Simulation summary

- V5B2Si (space group I4/mcm), -1% uniaxial strain along [110]: r2SCAN meta-GGA a 5.731 Å, lattice parameter c 10.72 Å, calculated density 5.742 g cm⁻³, average distance from each atom to its closest neighbor 2.169 Å, shortest bond length from V to its first coordination sphere 2.218 Å, distance from vanadium to the furthest atom in its first coordination sphere 2.680 Å [experiment: unstrained V5B2Si (T2, I4/mcm): a = 5.81, c = 10.79 Å (X-ray powder diffraction)]
- Mo2NbN3 (space group P-6), -0.75% uniaxial strain along [0001]: r2SCAN meta-GGA a 5.157 Å, lattice parameter c 2.869 Å, calculated density 8.214 g cm⁻³, average distance from each atom to its closest neighbor 2.037 Å, shortest bond length from N to its first coordination sphere 1.979 Å, distance from nitrogen to the furthest atom in its first coordination sphere 2.158 Å